| Formula | Symmetry | System | Functional | Remark | Result |
|---|---|---|---|---|---|
| ligand-exchange equilibrium [MoO₂(H₂PO₄)(OH)(H₂O)₂] + H₃PO₄ ⇌ [MoO₂(H₂PO₄)₂(H₂O)₂] + H₂O in water | - | ligand, in any protonation state: phosphate | r2SCAN-D4/SMD//B3LYP-D4 with 12 explicit outer waters | not checked against measurements, and ωB97M-V/SMD's mean absolute error on binding constants is 1.8 log units | log K value for the reaction at 25 °C -3.2 |
| wurtzite GaN with B on 4.17% of the cation sites | - | (0001) film at +1% biaxial strain, one quasi-random Ga46B2N48 cell, lowest unconstrained path found for polarization reversal in 48 formula units | HSE06 on r2SCAN+rVV10 geometries | - | calculated energy gap (at the transition state) 3.1 eV |
| wurtzite-structure ZnO containing 8.33 at.% lithium and 8.33 at.% gallium relative to total cations | - | no applied stress, one quasirandom Zn₄₀Li₄Ga₄O₄₈ supercell, lowest-energy route found for polarity inversion of 48 f.u., path unconstrained | DFT (LDA) | not checked against measurements | ferroelectric switching energy barrier 53.3 meV per formula unit |
| Mo(HN(CH3)2)(N(CH3)2)3N adsorbed on Mo/N-terminated β-Mo2N(001) | - | - | RPBE//rev-vdW-DF2 | the same calculation in rev-vdW-DF2 missed its lab check; some starts fell apart, so it may be short-lived | E_f (vs. Mo(s), CH₄(g), NH₃(g), H₂(g)) 10.52 eV |
| amorphous Al2O3 with 7.2 F per nm² | - | reaction Al(C2H5)* + F* + C2H6(g) → Al(C2H5)2* + HF(g) at a top Al atom (originally bonded to 2 O and 2 F), 1.11 nm² cell | ωB97M-V//r2SCAN+rVV10 | not checked against measurements; a state may be metastable; one patch of a glass that a learned potential made; the surface is metastable, as it has a lower form | reaction energy of the ligand's uptake 2.41 eV |
| first intermediate in the aqueous cleavage of the In-O bond of In(OH)2(H2O)-OZn(OH)(H2O)2 (a cluster model of an oxide of In, Ga, Zn or Sn, such as IGZO or ITO) by HF2⁻ | - | 3 further explicit waters, etchant at 1 mol/L, a path on which the metal first binds the new group; at this point: with the bond whole and a new group other than water on the metal | B3LYP-D4/C-PCM | - | In–O_LG distance (LG: leaving group) 2.151 angstrom; d(In–F) of the new bond 2.132 angstrom; bond angle between the newly attached and departing groups 90 deg |
| surface scission of the Al–N(CH₃)₂ bond, Al(N(CH₃)₂)* → Al* + N(CH₃)₂*, on Al₃Sc(111) with mixed Al/Sc termination | - | - | harmonic transition-state theory on RPBE//rev-vdW-DF2 | - | 200 °C forward rate constant, log10(k/s⁻¹) 3.5; 300 °C forward rate constant, log10(k/s⁻¹) 5.0; 400 °C forward rate constant, log10(k/s⁻¹) 6.1; log10(k_rev/s⁻¹) at 300 °C, per site at unit coverages 10.5 |
| TiAl | P4/mmm | C migration by the interstitial mechanism, in the slowest direction, along [001] | RPBE + harmonic transition-state theory on rescaled r2SCAN geometries and vibrations | not checked against measurements; run without spin, though r2SCAN would give the crystal moments; reaching this path from the most stable site may cost more | log₁₀[D(100 °C)/(m² s⁻¹)] -38.2; log₁₀[D(400 °C)/(m² s⁻¹)] -23.4; log₁₀[D(800 °C)/(m² s⁻¹)] -16.7; diffusion activation energy Q (from the slope of the Arrhenius plot at 400 °C) 2.45 eV; log₁₀[D₀/(m² s⁻¹)] at 400 °C -5.1 |